hydrogenated a-SiC containing 42 atom % H (Si₄₀C₄₄H₆₀ supercell), reaction Si-H + NH3 → Si-NH2 + H2 of one molecule with one Si-H bond, at one 1.49 Å bond picked as typical, with the attacked Si bonded to 1 H, 2 C and 1 Si, and the leaving H to 1 Si / r2SCAN+rVV10 (remark: not checked against measurements; the glass is a bond-switching model) / initial-state energy (molecule next to the bond) referenced to the free gas and the bare glass: -0.14 eV